Crystal & Space group & System & Theory & Remark & Result \\
\hline
Mg$_2$CdZn$_4$O$_7$ & R3m, #160 & uniaxial [0001] strain of -3% & MACE-MPA-0 (machine-learned potential) & - & mean atomic volume 12.8 Å³ per atom \\
AgGaSO & P1, #1 & P1 chemical order, 60% hetero-pairs & SevenNet-0 (machine-learned potential) & doubtful: a label or description may not fit the structure that was computed & mean atomic volume 17.7 Å³ per atom \\
Zr$_7$AlN$_2$ & Fm$\bar{3}$m, #225 & - & PET-MAD-S 1.6 (machine-learned potential) & without LO-TO splitting & top zone-centre optical mode 552 1/cm \\
Ti3Sb & Pm-3n & -2.4% biaxial strain in the (001) plane & DFT (LDA) & - & density of states N(E) averaged over approximately E$_F$ ± 0.2 eV 1.700 states/eV per atom \\
CuAgAl$_2$Te$_4$ & Aem2, #39 & - & DFT-r2SCAN & - & mean atomic volume 29.1 Å³ per atom \\
LaAuZn$_2$Si & Imm2, #44 & uniaxial [100] strain of +1.2% & PET-MAD-S 1.6 (machine-learned potential) & - & mean atomic volume 19.2 Å³ per atom \\
C6HCl2N3O6 & C2 & at 1.5 GPa & rVV10 & doubtful & direction-averaged hole mass m$_h$ (harmonic mean) 4.359 m0 \\
Pt$_4$Cu$_3$Al & I4/mmm, #139 & under biaxial strain of -1% in the (001) plane & DFT-r2SCAN & - & lattice constant a 3.943 Å; unit cell dimension c 13.97 Å; density 15.26 g/cm^3; avg. NN distance r$_{NN}$ 2.623 Å; smallest first-neighbour distance of copper 2.617 Å; longest Cu bond length in the first coordination shell 2.788 Å \\
C$_2$H$_2$N$_6$O$_4$ & P2$_1$/c, #14 & under 6 GPa & rVV10 & - & calculated lowest direct band-gap energy E$_{dir}$ 2.643 eV \\
CrMoCN & P3m1, #156 & +2% biaxial strain in (0001), no Poisson relaxation & WC & - & density of states N(E) averaged over approximately E$_F$ ± 0.2 eV 0.518 states/eV per atom; average Fermi velocity 3.923 10⁵ m/s \\
PtIrNi & P3m1, #156 & - & DFT-PBEsol & - & calculated band gap 0.00 eV \\
AcCd$_2$BiO$_6$ & R3, #146 & R3 chemical order, 71% hetero-pairs & DFT-HSE06 & - & mean atomic volume 15.2 Å³ per atom \\